[ωB97X-D3(BJ)] the gas-phase protolysis NbH3Cp2 + HCOOH → NbH2(HCOO)Cp2 + H2: d(Nb–O) of the new bond in the first product = 2.16 Å, first-product Mayer bond order for the newly created Nb–O bond = 0.65, q_Nb (Hirshfeld, product 1) = 0.56 e, distance between the two newly bonded H atoms in the second product = 0.76 Å, Mayer bond order (MBO) of the H–H bond formed in the second product = 1.00